{"compound": "K interstitial in a-Ga₂O₃", "system": "total charge +1, sample mean over the set of cells", "method": "PBEsol on r²SCAN geometries", "remark": "not checked against measurements; a learned potential made the glass; a lower path may be missing", "migration barrier over 10 Å from the lowest-energy site [eV]": 3.11}